DFT results

compound & symmetry & system & theory & remark & result \\
\hline
1T-TiSe2 & - & - & MS2 & - & density of electronic states g(E) within roughly 0.4 eV on either side of the Fermi level 0.234 states/eV per atom \\
TaSn2S5Te & - & sheet & DFT (PBEsol) & - & density of electronic states g(E) within roughly 0.4 eV on either side of the Fermi level 0.233 states/eV per atom \\
SrPt2 & Fd-3m & neutral Sr vacancy, 24-atom cell & r2SCAN meta-GGA & - & density of electronic states g(E) within roughly 0.4 eV on either side of the Fermi level 0.471 states/eV per atom \\
fluorite-type LuH2 & Fm-3m & neutral H vacancy, 24-atom cell & DFT (PBEsol) & - & density of electronic states g(E) within roughly 0.4 eV on either side of the Fermi level 0.231 states/eV per atom \\
hafnium vanadium sulfide HfVS4 & P2/c, no. 13 & - & r2SCAN+rVV10 & - & density of electronic states g(E) within roughly 0.4 eV on either side of the Fermi level 0.403 states/eV per atom; spin polarization around the Fermi energy 86.78 %; maximum atom-resolved spin moment 1.205 μ_B \\
η2-AlCu & - & Sn replacing Al (next to 6 Al and 6 Cu), doped with 20% tin & r2SCAN+D3(BJ) & - & density of electronic states g(E) within roughly 0.4 eV on either side of the Fermi level 0.226 states/eV per atom \\
AlB2-type HfB2 & - & Cl replacing B, site fraction 1/16 & DFT (PBEsol) & - & density of electronic states g(E) within roughly 0.4 eV on either side of the Fermi level 0.261 states/eV per atom \\
AuCuSn2 intermetallic & P-3m1, no. 164 & Hg replacing Au, doped with 11.1% mercury & DFT (PBEsol) & doubtful: differences from other cells or methods may come from unequal k-meshes, smearings or other settings & density of electronic states g(E) within roughly 0.4 eV on either side of the Fermi level 0.347 states/eV per atom \\
Ti4Si3Ge & Fmmm & neutral Ge vacancy, 32-atom cell & r2SCAN meta-GGA & - & density of electronic states g(E) within roughly 0.4 eV on either side of the Fermi level 0.641 states/eV per atom \\
yttrium titanium aluminum carbide Y3Ti3Al2C2 & Cmm2, no. 35 & Zn replacing Al (12-fold site), site fraction 1/6 & r2SCAN meta-GGA & - & density of electronic states g(E) within roughly 0.4 eV on either side of the Fermi level 0.618 states/eV per atom \\
titanium carbide Ti8C5 & R-3m, no. 166 & neutral Ti vacancy (3-fold site), supercell size: 26 atoms & DFT (PBEsol) & - & density of electronic states g(E) within roughly 0.4 eV on either side of the Fermi level 0.614 states/eV per atom \\
RbKBi4 intermetallic & I-4m2, no. 119 & - & r2SCAN+D3(BJ) & - & density of electronic states g(E) within roughly 0.4 eV on either side of the Fermi level 0.482 states/eV per atom \\
HfZrN2 & P-6m2 & C substituting for N, 5.56% C & vdW-DF-C09 & - & density of electronic states g(E) within roughly 0.4 eV on either side of the Fermi level 0.255 states/eV per atom \\
titanium rhenium germanide TiReGe & P31m, no. 157 & neutral Ge vacancy (6-fold site), supercell size: 27 atoms & AM05 & - & density of electronic states g(E) within roughly 0.4 eV on either side of the Fermi level 0.599 states/eV per atom \\
Li3Mg3Hg2 intermetallic & P-6m2, no. 187 & neutral Li vacancy, supercell size: 24 atoms & DFT (PBEsol) & doubtful & density of electronic states g(E) within roughly 0.4 eV on either side of the Fermi level 0.357 states/eV per atom \\
thorium rhenium boride ThReB4 & Cmmm, no. 65 & W replacing Re, site fraction 1/4 & r2SCAN meta-GGA & - & density of electronic states g(E) within roughly 0.4 eV on either side of the Fermi level 0.275 states/eV per atom \\
ZrGeSb & P4/nmm, no. 129 & neutral Zr interstitial, supercell size: 24 atoms & DFT (PBEsol) & - & density of electronic states g(E) within roughly 0.4 eV on either side of the Fermi level 0.311 states/eV per atom \\
WMo3Ge4Si4 & P4mm, no. 99 & neutral Ge vacancy (next to 5 Ge, 4 Mo and 1 W), supercell size: 24 atoms & r2SCAN meta-GGA & - & density of electronic states g(E) within roughly 0.4 eV on either side of the Fermi level 0.375 states/eV per atom \\
magnesium cobalt germanide MgCo6Ge6 & P6/mmm, no. 191 & - & RPBE & - & density of electronic states g(E) within roughly 0.4 eV on either side of the Fermi level 0.548 states/eV per atom \\
fcc Co & - & Al on a lattice site, site fraction 1/27 & RPBE & - & density of electronic states g(E) within roughly 0.4 eV on either side of the Fermi level 1.090 states/eV per atom; spin polarization around the Fermi energy -59.83 %; cell spin magnetic moment 39.99 μ_B; maximum atom-resolved spin moment 1.639 μ_B \\
Chevrel-phase LaMo6S8 & - & - & r2SCAN meta-GGA & doubtful & density of electronic states g(E) within roughly 0.4 eV on either side of the Fermi level 0.298 states/eV per atom \\
filled skutterudite LaFe4P12 & - & Ni replacing Fe, doped with 25% nickel & DFT (PBEsol) & doubtful & density of electronic states g(E) within roughly 0.4 eV on either side of the Fermi level 0.225 states/eV per atom \\
titanium osmium phosphide TiOsP & P31m, no. 157 & neutral Os vacancy, supercell size: 27 atoms & r2SCAN meta-GGA & - & density of electronic states g(E) within roughly 0.4 eV on either side of the Fermi level 0.543 states/eV per atom \\
titanium niobium nitride Ti2NbN3 & I4/mmm, no. 139 & neutral N vacancy (next to 4 Nb and 2 Ti), supercell size: 30 atoms & DFT (PBEsol) & - & density of electronic states g(E) within roughly 0.4 eV on either side of the Fermi level 0.435 states/eV per atom \\